Computed values

Calculations on manganese mononitride (MnN) in I4/mmm with vdW-DF-cx yield an average volume per atom of 8.7 Å³ per atom. Calculations on Zn₃CdS₂Se₂ in Amm2 with OFR2 yield an average volume per atom of 22.1 Å³ per atom. Calculations on WV₂ in P3̄m1 with r2SCAN meta-GGA yield an average volume per atom of 14.1 Å³ per atom. Calculations on Hg₄CdSe₃Te₂ in Cm with SG4 yield an average volume per atom of 31.0 Å³ per atom. With HSE12s, we obtain for BaMn2Sb2 in I4/mmm (remark: not the ground state; doubtful: it relaxed to a cell whose proportions differ from the given one's by over 8%) an average volume per atom of 30.2 Å³ per atom. Calculations on ScCsS₂ in P6₃/mmc (-1.5% uniaxial strain along [1-100]) with HSE06 hybrid DFT yield an average volume per atom of 25.6 Å³ per atom. With r²SCAN+rVV10, we obtain for AlB₃N₄ in Pm (-1% uniaxial strain along [001]) an average volume per atom of 7.5 Å³ per atom. Calculations on Ti6HfNb2In3 in Cmmm (+1.2% biaxial strain in the (001) plane) with r²SCAN+rVV10+SOC yield an average volume per atom of 18.6 Å³ per atom. Calculations on W₃Hf₃Ge₂Si in P6̄2m with HSE06 hybrid DFT yield an average volume per atom of 16.8 Å³ per atom. Calculations on Cs2ThBr5I in I4mm with r2SCAN meta-GGA yield an average volume per atom of 42.3 Å³ per atom. Calculations on C₂CdN₂S₂ in P2₁/c with HSE06+D3(BJ) yield an average volume per atom of 18.0 Å³ per atom. With DFT (PBEsol), we obtain for NiV in P2/m an average volume per atom of 11.4 Å³ per atom.